C28H18N6 [P-1]; r2SCAN+rVV10 shifted to the HSE06 gap; direct optical absorption onset E_onset at 10 μm⁻¹: 1.41 eV; direct optical absorption coefficient α at λ = 589 nm: 38 per μm
Mn3OF5 [C2/m]; r2SCAN+U shifted to the HSE06 gap; direct optical absorption coefficient α at λ = 589 nm: 21 per μm
Hf3IrGa3 [Cmcm]; r2SCAN meta-GGA; electric field gradient Vzz at Ir: -12.3 ×10²¹ V/m²; η of the EFG at Ir: 0.11; modulus of the iridium nuclear quadrupole coupling e²Qq/h: 244 MHz; highest zero-field quadrupole resonance frequency of the Ir nuclei: 122 MHz
Lu4Zr3O12 [P1], Zr-site Nb (NbZr), site 1a at 0.39 0.69 0.86; r2SCAN with HSE06 band edges; ε(3-/2-) − Ev: 5.36 eV; Ec − ε(3-/2-): 0.60 eV
Ba3Ga2Sb4 [C2/m], holes; r2SCAN+SOC (remark: The undoped crystal's own electrons and holes change the coefficient by 10 μV/K or more up to 10²⁰ per cm³ at 300 K, up to 10²¹ at 600 K and up to 10²¹ at 900 K, and the second set's often at heavier doping and lower temperature too. Those values, of which some even have their sign reversed, hang on the overlap, and on giving electrons and holes the same relaxation time. r2SCAN can close a real gap. HSE06 gives these bands no gap); 600 K Seebeck coefficient when doped to 1e+20 carriers per cubic centimeter: 8 μV/K
CaAg6F12 [P-1]; r2SCAN meta-GGA; electron effective mass at 9° from [1−11]: 7.4 mₑ; electron effective mass at 23° from [011]: 11 mₑ; electron effective mass at 17° from [110]: 30 mₑ
Mg2V2O7 [P-1], valence-band holes; HSE06+SOC (remark: The holes are so heavy that they may hop rather than move in bands, which the calculation assumes); 900 K Seebeck coefficient when doped to 1e+18 carriers per cubic centimeter: 850 μV/K; 900 K Seebeck coefficient when doped to 1e+19 carriers per cubic centimeter: 651 μV/K; 900 K Seebeck coefficient when doped to 1e+20 carriers per cubic centimeter: 453 μV/K; 900 K Seebeck coefficient when doped to 1e+21 carriers per cubic centimeter: 256 μV/K
Co2MnSi [P4/mmm]; r2SCAN+SOC; Co orbital moment for magnetization along the c axis: 0.023 μ_B; Mn orbital moment for magnetization along the c axis: 0.014 μ_B; m_orb(Co) for M ∥ a: 0.023 μ_B; m_orb(Mn) for M ∥ a: 0.016 μ_B
LaIr4B4 [P42/n]; r2SCAN meta-GGA; unscreened plasma energy (minimum over polarisation directions): 1.63 eV; lowest volume plasmon energy Ep: 17.54 eV; hyperbolic window width: 0.00 eV
Rb2BiMg3F12 [R-3m]; r2SCAN meta-GGA; net magnetic moment μ: 0.00 μB/atom
Sr5Bi2OS [P4/mmm]; r2SCAN+SOC (remark: The undoped crystal's own electrons and holes change the coefficient by 10 μV/K or more up to 10¹⁸ per cm³ at 900 K, and the second set's often at heavier doping and lower temperature too. Those values hang on the gap, and on giving electrons and holes the same relaxation time. r2SCAN usually makes a gap too narrow. HSE06 gives these bands a gap of 0.90 eV); Seebeck coefficient S (undoped, DOS scattering, 300 K): 376 μV/K
Mn3FeCo4 [P4/mmm]; r2SCAN meta-GGA; lowest volume plasmon energy Ep: 9.21 eV; hyperbolic window width: 0.00 eV